DFT results

A neutral S-on-Sn antisite (S_Sn) in Ba3SnS4 (Pmm2) (32-atom cell, from the pure elements) was studied in vdW-DF3-opt1 (remark: doubtful: it includes the strain energy of another functional's geometry), where its formation energy equals 0.6 eV. Within r²SCAN, a neutral Ag vacancy (V_Ag) in Mg3AgIn (Pm-3m) (30-atom cell, from the pure elements) is found to have a formation energy of 0.7 eV. Within r²SCAN, a neutral Ti vacancy (V_Ti) (next to 10 Al and 2 Ti) in Ti3TaPt2Al6 (Imm2) (24-atom cell, from the pure elements) is found to have a formation energy of 2.6 eV. Within r²SCAN, a neutral P-on-Al antisite (P_Al) (site 1 of 6) in Al3NP2 (P3m1) (48-atom cell, from the pure elements) is found to have a formation energy of 2.6 eV. Within HSE, a neutral N interstitial (N_i) in ordered Mg0.5Zn0.5Pd (I4/mmm) (32-atom cell, from the pure elements) (remark: doubtful: it includes the strain energy of another functional's geometry) is found to have a formation energy of 2.3 eV. A neutral Se vacancy (Vac_Se) (site 2 of 2) in Mo2VSe2Te4 (P3m1) (36-atom cell, from the pure elements) was studied in rVV10, where its formation energy equals 1.5 eV. A neutral vanadium vacancy (Vac_V) in Zr2VCo3 (R-3m) (24-atom cell, from the pure elements) was studied in r²SCAN, where its formation energy equals 2.4 eV. A neutral Zn-on-Hg antisite (Zn_Hg) in HgZn3STe3 (Amm2) (32-atom cell, from the pure elements) was studied in PET-MAD-S 1.6+D3(BJ) (machine-learned potential), where its formation energy equals -0.9 eV. A neutral In vacancy (V_In) (next to 4 As) in In2Ga2PAs3 (P3m1) (32-atom cell, from the pure elements) was studied in mBEEF (remark: doubtful: it includes the strain energy of another functional's geometry), where its formation energy equals 3.2 eV. Within HSE, a neutral Mo-on-Cu antisite (Mo_Cu) (next to 9 Al and 3 Mo) in NbMoCu2Al8 (P312) (36-atom cell, from the pure elements) (remark: doubtful: it includes the strain energy of another functional's geometry) is found to have a formation energy of -1.5 eV. A neutral Rb vacancy in Rb2TeO2F4 (I4/m) (36-atom cell, from the pure elements) was studied in r²SCAN, where its formation energy equals 6.2 eV. Within r²SCAN+D3(BJ), a neutral Ge vacancy in La2Rh3Ge (R-3m) (24-atom cell, from the pure elements) is found to have a formation energy of 3.1 eV. A neutral vanadium vacancy (Vac_V) in ZrTaV4 (F-43m) (24-atom cell, from the pure elements) was studied in GGA-PBEsol, where its formation energy equals 2.3 eV. Within LDA, a neutral In-on-Na antisite (In_Na) in NaCd2InS4 (I-42m) (32-atom cell, from the pure elements) (remark: doubtful: it includes the strain energy of another functional's geometry) is found to have a formation energy of 2.3 eV. A neutral Ir-on-Zn antisite (Ir_Zn) (next to 4 Au, 2 Ir and 6 Zn) in IrAu2Zn5 (C2/m) (32-atom cell, from the pure elements) was studied in GGA-PBEsol (remark: doubtful), where its formation energy equals 0.9 eV. Within r²SCAN, a neutral H interstitial in Pb2Bi2S3Po2 (P-3m1) (36-atom cell, from the pure elements) (remark: doubtful: it includes the strain energy of another functional's geometry) is found to have a formation energy of 2.0 eV. A neutral O vacancy (V_O) (site 8 of 8) in ordered Mg0.125Zn0.875O (Cm) (32-atom cell, from the pure elements) was studied in r²SCAN, where its formation energy equals 4.2 eV. A neutral Te vacancy (V_Te) in a sheet of Ti2SiAsTe2 (24-atom cell, from the pure elements) was studied in r²SCAN+rVV10 (remark: doubtful: it includes the strain energy of another functional's geometry), where its formation energy equals 2.6 eV. Within HSE, a neutral Hf vacancy (V_Hf) (next to 3 C and 3 N) in Hf8C5N3 (R-3m) (32-atom cell, from the pure elements) (remark: doubtful: it includes the strain energy of another functional's geometry) is found to have a formation energy of 5.9 eV. Within r²SCAN, a neutral O interstitial in CaCuO2 (P4/mmm) (32-atom cell, from the pure elements) is found to have a formation energy of 0.9 eV. Within GGA-PBEsol, a neutral Cu vacancy (2-fold site) in BaH2Cu3V2O10 (C2/m) (36-atom cell, from the pure elements) (remark: not the ground state; doubtful) is found to have a formation energy of 1.5 eV. A neutral S-on-Se antisite (S_Se) (site 3 of 3) in ordered NbS0.5Se1.5 (P-6m2) (36-atom cell, from the pure elements) was studied in PET-OMat-S (machine-learned potential) (remark: doubtful: it includes the strain energy of another functional's geometry), where its formation energy equals -0.3 eV. A neutral Cu vacancy (V_Cu) (7-fold site) in ScCu9Al2 (C2/m) (36-atom cell, from the pure elements) was studied in r²SCAN+D3(BJ)-ATM (remark: doubtful: it includes the strain energy of another functional's geometry), where its formation energy equals 0.5 eV. Within HSE, a neutral Sb-on-Al antisite (Sb_Al) in Zr5AlSb3 (P6_3/mcm) (36-atom cell, from the pure elements) (remark: doubtful: it includes the strain energy of another functional's geometry) is found to have a formation energy of -0.1 eV. A neutral Ti-on-Ge antisite (Ti_Ge) in TiIrCoGe (I-4m2) (32-atom cell, from the pure elements) was studied in r²SCAN+rVV10, where its formation energy equals -0.1 eV. Within optB88-vdW, a neutral In vacancy (V_In) in Sr5Ag2In (Fmmm) (32-atom cell, from the pure elements) (remark: doubtful: it includes the strain energy of another functional's geometry) is found to have a formation energy of 1.7 eV. A neutral Si vacancy (V_Si) (site 1 of 3) in NbTi5Si6 (Immm) (24-atom cell, from the pure elements) was studied in GGA-PBEsol, where its formation energy equals 2.1 eV. Within r²SCAN+rVV10, a neutral Cu vacancy (V_Cu) in PdCu (R-3m) (32-atom cell, Pd-rich) is found to have a formation energy of 1.2 eV. Within GGA-PBEsol, a neutral vanadium-on-Fe antisite in V2MoFe (P4/mmm) (32-atom cell, from the pure elements) is found to have a formation energy of 0.0 eV. A neutral N vacancy in Sr2N2Cl (C2/c) (30-atom cell, from the pure elements) was studied in GGA-PBEsol, where its formation energy equals 0.7 eV. A neutral Cu vacancy (next to 2 Al, 4 Cu and 5 Pt) in Pt4Cu3Al3 (P1) (30-atom cell, from the pure elements) was studied in PET-MAD-S 1.6 (machine-learned potential), where its formation energy equals 1.1 eV. Within HSE, a neutral Y vacancy (V_Y) (6-fold site) in YNi2Al3 (P6/mmm) (36-atom cell, from the pure elements) (remark: doubtful: it includes the strain energy of another functional's geometry) is found to have a formation energy of 3.7 eV.